Computed values

crystal & symmetry & case & method & remark & result \\
\hline
cubic double perovskite strontium chromium rhenium oxide & - & - & r2SCAN meta-GGA & - & modulus of rigidity (G) 98 GPa; modulus of elasticity in tension 250 GPa \\
barium cobalt vanadate & I4$_1$/acd & - & r2SCAN+U & - & D$_{calc}$ 4.93 g/cc; E$_{compound}$ − E$_{competing}$ phases -23 meV per atom \\
BaNb$_2$V$_2$O$_{11}$(0001) surface & R$\bar{3}$m & - & r2SCAN meta-GGA & may be polar & surface energy γ 1.70 J/m² \\
SrSnGeO5 & C2/c & - & G0W0 with spin-orbit coupling & - & theoretical band gap 5.13 eV \\
Sc$_5$TiN$_6$ & C2/m & - & r2SCAN meta-GGA & - & smallest principal plasma frequency 3.78 eV; free-carrier plasma frequency along the direction where it is highest 4.20 eV; plasma frequency along the a axis 4.07 eV; Drude plasma frequency for E ∥ b 3.78 eV; plasma energy along the c direction 3.89 eV; v$_F$ (rms) 6.79 10⁵ m/s \\
CuIn$_{31}$Sn$_{16}$Se$_{16}$(10$\bar{1}$) surface & P2 & - & r2SCAN+rVV10 & - & surface energy γ 0.54 J/m² \\
InAl2N3 & Cmc21 & - & derived from HSE06, and from the study of self-trapping (r2SCAN, with the carrier's self-interaction removed), with any spin-orbit correction & - & theoretical band gap (including any spin-orbit correction) minus the self-trapped hole level depth 2.87 eV \\
Ta$_5$P$_6$ & P6$_3$/mcm & without spin polarization & r2SCAN meta-GGA & - & ΔE$_f$ -0.62 eV/atom \\
ordered V$_5$Ge$_{1.5}$Si$_{1.5}$ & Fmm2 & - & r2SCAN meta-GGA & - & elongation of the Wulff shape 1.06; flatness of the Wulff construction 1.123; area fraction of the dominant facet family in the Wulff shape 28 %; Wulff-averaged surface energy 2.12 J/m²; formation energy ΔE$_f$ for a 5 nm crystallite -0.281 eV/atom; sphericity Ψ of the equilibrium particle shape 0.97 \\
Al$_2$SiTe & I$\bar{4}$2d & - & r2SCAN meta-GGA & - & K$_0$ 58 GPa \\
ZnAl(0001) surface & R$\bar{3}$m & - & r2SCAN meta-GGA & - & surface energy γ 0.73 J/m² \\
GdDy$_3$Ni$_4$ & Pm & - & r2SCAN meta-GGA & - & K$_0$ 80 GPa \\